compound	space group	functional	remark	result
B5AlAs2Sb4	P3m1	MACE-MPA-0 (machine-learned potential)	doubtful: the cell is unstable against strain in DFT	Hill-averaged shear modulus GH 39.86 GPa; isotropic Young's modulus in the Voigt–Reuss–Hill (VRH) scheme 106.0 GPa; elastic stiffness c11 152.4 GPa; elastic stiffness c12 63.71 GPa; elastic stiffness c13 80.01 GPa; elastic stiffness c33 194.4 GPa
CoPd7	I4/mmm	MACE-MPA-0 (machine-learned potential)	-	Hill-averaged shear modulus GH 57.29 GPa; isotropic Young's modulus in the Voigt–Reuss–Hill (VRH) scheme 152.9 GPa; elastic stiffness c11 192.9 GPa; elastic stiffness c12 134.6 GPa; elastic stiffness c13 132.5 GPa; elastic stiffness c33 196.0 GPa
ordered Ba0.5Sr0.5Cu	P4/mmm	PET-MAD-S 1.6 (machine-learned potential)	-	Hill-averaged shear modulus GH 16.30 GPa; isotropic Young's modulus in the Voigt–Reuss–Hill (VRH) scheme 40.35 GPa; elastic stiffness c11 48.54 GPa; elastic stiffness c12 12.10 GPa; elastic stiffness c13 15.60 GPa; elastic stiffness c33 47.18 GPa
NaCuC2	P4/mmm	rev-vdW-DF2	-	Hill-averaged shear modulus GH 21.95 GPa; isotropic Young's modulus in the Voigt–Reuss–Hill (VRH) scheme 56.65 GPa; elastic stiffness c11 44.72 GPa; elastic stiffness c12 14.30 GPa; elastic stiffness c13 2.72 GPa
Sr2CdSn3	Cm	MACE-MPA-0 (machine-learned potential)	-	Hill-averaged shear modulus GH 12.74 GPa; isotropic Young's modulus in the Voigt–Reuss–Hill (VRH) scheme 33.82 GPa; VRH Poisson's ratio 0.327; isotropic aggregate VP 2.931 km/s; aggregate shear-wave velocity VS 1.487 km/s; Debye temperature from elastic constants 158.1 K
V3GaO6	R3	MACE-MPA-0 (machine-learned potential)	-	Hill-averaged shear modulus GH 61.15 GPa; isotropic Young's modulus in the Voigt–Reuss–Hill (VRH) scheme 166.0 GPa; elastic stiffness c11 308.9 GPa; elastic stiffness c12 185.9 GPa; elastic stiffness c13 138.2 GPa; elastic stiffness c33 234.2 GPa
LuScCu4O8	I-4	MACE-MPA-0 (machine-learned potential)	-	Hill-averaged shear modulus GH 62.08 GPa; isotropic Young's modulus in the Voigt–Reuss–Hill (VRH) scheme 165.9 GPa; highest Gamma-point phonon wavenumber of the calculated cell 577.4 cm^-1; ΔH_mix relative to ScCu2O4 (I41/a) and LuCu2O4 (I41/a) 1.539 meV atom⁻¹; VRH Poisson's ratio 0.336; isotropic aggregate VP 6.065 km/s
TiCuRhGa	F-43m	PET-OMAD-S (machine-learned potential)	-	Hill-averaged shear modulus GH 30.66 GPa; isotropic Young's modulus in the Voigt–Reuss–Hill (VRH) scheme 86.70 GPa; elastic stiffness c11 242.7 GPa; elastic stiffness c12 95.92 GPa; elastic stiffness c13 163.6 GPa; elastic stiffness c33 176.3 GPa